We ran HSE on MgZn2Ti2Nb2O12 [R-3] and found that its ion-clamped dielectric constant is 4.56, its minimum optical phonon frequency at q = 0 is 81 1/cm and its highest optical phonon frequency for q → 0 including the nonanalytic term is 795 1/cm.
When GdB3O6 [R-3c] is calculated with HSE06, on the structure from r2SCAN, the ion-clamped dielectric constant is 2.61.